First-principles data

WGe2, (101) slab, roughly 12 Å in thickness, outermost Ge sites occupied by As by MVS → theoretical band gap 0.0 eV
SnBiSe3 [P21/m] by r2SCAN → mean atomic volume 29 Å³ per atom
Sr2Zn6Ga3(10-10) surface [P-62m, #189], 6.7 Å thick by PBEsol → theoretical band gap 0.0 eV
Cu2MnGaSe4 [I-42m, #121] by PBEsol+DMFT → largest local d moment surviving at long times in the paramagnet 4.231 μ_B, maximum equal-time d-shell moment 4.308 μ_B
Sr5Zn6 [Cmmm, #65], neutral Zn vacancy (site 2 of 3), in the strontium-rich limit, using a cell of 33 atoms by r²SCAN+SOC (remark: doubtful: it includes the strain energy of another functional's geometry) → E_form 0.3 eV
CuGaAl(100) surface [P4/nmm, #129], 10.2 Å thick by PBEsol (remark: doubtful) → mean density of states in a window of roughly ±0.2 eV centred on E_F 0.285 states/eV per atom
Nb2RuSi2(100) surface [P4/mbm, #127], 9.1 Å thick by r2SCAN → E_vac − E_F 4.3 eV
TiNiCuAl [F-43m], (110) surface, 8.3 Å film by PBEsol → theoretical band gap 0.0 eV
Ca3ZnIn4N4 [I4mm, #107] by PBEsol (remark: doubtful: the cell and its end members may not have kept one structure) → ΔE_mix vs. P4/nmm CaInN and P4/nmm ZnInN 47.97 meV per atom
CdZnGe2O6(001) surface [C2/c, #15], 10.6 Å thick by PBEsol → specific surface energy 1.0 J/m2
Fe2ZrO5 [Cmcm, #63], neutral Zr antisite on the Fe site, 48-atom host supercell by HSE06 → theoretical widest DOS gap near the Fermi level E_F 1.930 eV, theoretical HOMO-LUMO energy gap ΔE_HL 0.495 eV, total spin magnetic moment of the cell 4 μ_B, largest atomic spin magnetic moment 4.110 μ_B
CsLiCl2 [P4/nmm], (100) surface, 12.1 Å film by PET-OMAD-S (machine-learned potential) → specific surface energy 0.2 J/m2
SrCaCuN [Cmcm, #63] by vdW-DF3-opt1 → ΔH_f -0.6 eV/atom
PdNi4, (110) slab, roughly 8 Å in thickness, a {210} face of the cubic parent, outermost nickel substituted with cobalt by LDA → mean density of states in a window of roughly ±0.2 eV centred on E_F 1.779 states/eV per atom, spin polarization ratio near the Fermi energy -78.15 %, largest atomic spin magnetic moment 1.990 μ_B
ordered PbS0.25Se0.75 [Cmmm, #65], substitutional I on the Se site (site 1 of 2), 1-in-12 replacement by optB88-vdW → theoretical HOMO-LUMO energy gap ΔE_HL 0.000 eV
cinnabar-type HgSe, substitutional Na on the Hg site, 1-in-12 replacement by PBEsol → substitutional energy -0.7 eV
ordered Sb2S1.5Te1.5 [P2/m, #10], two-dimensional crystal, 1-layer slab by vdW-DF-cx (remark: doubtful: it includes the strain energy of another functional's geometry) → ΔH_f -0.1 eV/atom
KGa3 [F222], Ge substituting for Ga (6-fold site), 1 in 18 by PBEsol → theoretical HOMO-LUMO energy gap ΔE_HL 0.000 eV
HfV6Ge6(10-11) surface [P6/mmm, #191], 3.9 Å thick by r2SCAN → theoretical band gap 0.0 eV
PtSe2 [R-3m], Bi substituting for Pt, 1 in 8 by HSE06 (remark: doubtful: it includes the strain energy of another functional's geometry) → substitutional energy 1.7 eV
In9GaSnPb [Pmm2] by PBEsol (remark: doubtful: the k-mesh, or the interpolation on it, may be too coarse) → mean density of states in a window of roughly ±0.4 eV centred on E_F 0.408 states/eV per atom
Mg5Bi(10-10) surface [P-62m, #189], 9.6 Å thick by AM05 → E_vac − E_F 2.9 eV
BiSe2 [C2/m, #12] by rMS-RPBEl (remark: doubtful: it includes the strain energy of another functional's geometry) → ΔH_f -0.2 eV/atom
MgCd2CuO4 [Cmmm] by SevenNet-0 (machine-learned potential) → ΔH_f -1.2 eV/atom